Calculated properties

[r²SCAN+rVV10] (101)-oriented α-cristobalite SiO2 with 4.9 single surface silanol groups per square nanometer, etch step (*O)3SiF + H2O(g) → (*O)2SiF(OH) + *OH (H2O breaking the Si-O back bond; biaxially strained by +2%), 1.70 nm² slab model: length of the new Si-O bond in the product = 1.63 Å, length of the new O-H bond in the product = 0.96 Å
[r²SCAN+rVV10] α-Al2O3(0001) with a hydroxylated surface: terminal OH 5.1 nm⁻², bridging OH 5.1 nm⁻², reaction O-H* + SiH(NMe2)3 → O-SiH(NMe2)2* + HNMe2 (first ligand exchange), lateral cell area of 1.37 nm²: length of the new Si-O bond in the product = 1.62 Å